First-principles data

## altaite (PbTe)
HSE06 results
computed Eg: 1.2 eV
lab value: band gap 0.31 eV (rock salt, 300 K)

## (1-21) triclinic Be15VO16 surface (space group P1)
r2SCAN results
remark: may be polar
surface formation energy: 1.3 J/m²

## (103) tetragonal ZrNi2Si2 surface (space group I4/mmm)
PET-MAD, on structures that it relaxed and DFT didn't results
remark: on (103), next to Si and Zr
dissociative adsorption barrier of gas-phase N2 (MLIP, on MLIP-relaxed structures): 0.53 eV
N2 dissociation barrier from the adsorbed state, with energies and relaxed structures from a machine-learned interatomic potential: 1.07 eV
ETS for N2 dissociation (relaxed and evaluated with an ML potential): 0.53 eV

## cubic Ge6SiO8 (space group F-43m)
HSE06 with spin-orbit coupling where it matters, over all directions results
conduction-band effective mass: 0.60 m_e

## (001) orthorhombic CaB2C6 surface (space group Cmmm)
r²SCAN+rVV10 results
surface formation energy: 1.0 J/m²

## tetragonal W11Al4 (space group P42/mnm)
r2SCAN results
density: 15.33 g/cc
formation energy with respect to competing phases: 55 meV per atom
cohesion energy: 6.83 eV atom⁻¹
density of states at the Fermi energy: 0.52 per eV per atom

## monoclinic ScInTe3 (space group C2/m)
HSE06 results
computed minimum direct band gap: 0.85 eV
bandgap calculated with spin–orbit coupling (SOC): 0.67 eV

## cubic NaRh4As12 (space group Im-3)
r²SCAN+rVV10 results
volume per atom: 18 Å³/atom